Computed values

crystal & symmetry & case & functional & surface energy γ [J/m²] \\
\hline
rhombohedral TbMo$_6$S$_8$ & R-3, no. 148 & (01-12) surface plane, S termination above a half layer of S and Mo & DFT-r2SCAN & 0.74 \\
orthorhombic Cu$_{12}$Sb$_3$AsS$_{16}$ & Amm2, no. 38 & (010) surface plane, a half layer of Cu$_8$S$_8$ termination above Cu$_4$Sb$_3$AsS$_8$ & DFT-r2SCAN & 0.30 \\
orthorhombic Ga$_2$GeO$_4$ & Ama2, no. 40 & (010) surface plane, a half layer of O termination above Ge & DFT-r2SCAN & 0.81 \\
tetragonal Y$_3$Au$_2$In & P4/mmm, no. 123 & (103) surface plane, Y termination above YAu$_2$In & DFT-r2SCAN & 1.01 \\
triclinic ordered GeSe$_{0.875}$S$_{0.125}$ & P-1, no. 2 & (-112) surface plane, Se$_3$S termination above 4 Se & r2SCAN+rVV10 & 0.36 \\
monoclinic ordered NiGe$_{0.75}$Si$_{0.25}$ & P2$_1$/m, no. 11 & (001) surface plane, Ge termination above Ni, Ni and Si & DFT-r2SCAN & 1.59 \\
orthorhombic La$_3$NS$_3$ & Pnma, no. 62 & (101) surface plane, S (out of LaS$_2$) termination above LaS (out of LaS$_2$) and La & DFT-r2SCAN & 0.60 \\
monoclinic Cu$_2$RuO$_5$ & C2/m, no. 12 & (10-1) surface plane, O termination above O & DFT-r2SCAN & 0.23 \\
trigonal BaCa$_2$Te$_3$ & P-3m1, no. 164 & (10-10) surface plane, a half layer of BaTe termination above CaTe & r2SCAN+rVV10 & 0.79 \\
SrCaCrF7 & Pnma & (100) surface, ending in F over CaF4 & r2SCAN+U & 0.71 \\
MgZnS2 & P-4m2 & (001) surface, ending in half a plane of Zn over S & DFT-r2SCAN & 0.73 \\
orthorhombic NbNiTe$_5$ & Cmcm, no. 63 & (010) surface plane, Te termination above 4 Te & r2SCAN+rVV10 & 0.20 \\
tetragonal ordered Hg$_{0.5}$Zn$_{0.5}$Te & P-4m2, no. 115 & (100) surface plane, a half layer of ZnTe termination above HgTe & r2SCAN+rVV10 & 0.43 \\
Ag3O & P-31m & (0001) surface, ending in half a plane of O over 3 Ag & DFT-r2SCAN & 0.95 \\
tetragonal LaIr$_2$Si$_2$ & I4/mmm, no. 139 & (101) surface plane, Si termination above Ir & DFT-r2SCAN & 1.71 \\
FeB-type YNi & Pnma & (001) surface, ending in YNi over YNi & DFT-r2SCAN & 1.28 \\
orthorhombic Na$_3$VOS$_3$ & Cmc2$_1$, no. 36 & (100) surface plane, Na termination above S & DFT-r2SCAN & 0.26 \\
orthorhombic indium titanate (In$_2$TiO$_5$) & Pnma, no. 62 & (101) surface plane, TiO$_2$ termination above InO & DFT-r2SCAN & 0.93 \\
monoclinic Sr$_2$Pt$_2$In & C2/c, no. 15 & (110) surface plane, a half layer of Sr termination above Pt & DFT-r2SCAN & 0.83 \\
Ba2La(CO3)3F & P21/m & (013) surface, ending in F over 4 O & DFT-r2SCAN & 0.53 \\
monoclinic Ba$_2$MgO$_3$ & C2/c, no. 15 & (010) surface plane, 2 Ba termination above 2 O & DFT-r2SCAN & 0.62 \\
LiMgAsO4 & Pnma & (100) surface, ending in Mg over 2 O & DFT-r2SCAN & 1.23 \\
trigonal ordered ScMg$_{0.5}$Zn$_{1.5}$ & P-3m1, no. 164 & (10-12) surface plane, Sc$_2$MgZn$_3$ termination above Sc$_2$MgZn$_3$ & DFT-r2SCAN & 1.33 \\
distorted inverse spinel lithium copper vanadate & - & (121) surface plane, O termination above a half layer of Li and 3 O & DFT-r2SCAN & 0.85 \\
orthorhombic MgTe$_2$O$_5$ & Pbcn, no. 60 & (010) surface plane, MgO$_3$ termination above 2 Te & DFT-r2SCAN & 0.67 \\
tetragonal ScMnRh$_2$ & P4/mmm, no. 123 & (001) surface plane, a half layer of Rh termination above ScMn & DFT-r2SCAN & 2.11 \\
alpha-PdBi$_2$ & - & (100) surface plane, Bi termination above Bi and Pd & DFT-r2SCAN & 0.31 \\
BaLaAlO4 & P212121 & (011) surface, ending in half a plane of O over O & DFT-r2SCAN & 1.04 \\
RbTbSe2 & R-3m & (10-14) surface, ending in Se over RbTb & r2SCAN+rVV10 & 0.47 \\
rhombohedral Ag$_6$SbF$_{12}$ & R-3, no. 148 & (11-20) surface plane, AgF termination above AgF and 2 F & DFT-r2SCAN & 0.28 \\
spinel Sn3N4 & Fd-3m & (111) surface, ending in half a plane of Sn over Sn and 3 N & DFT-r2SCAN & 2.16 \\
tetragonal Na$_4$OI$_2$ & I4/mmm, no. 139 & (100) surface plane, Na$_4$OI$_2$ termination above Na$_4$OI$_2$ & DFT-r2SCAN & 0.30 \\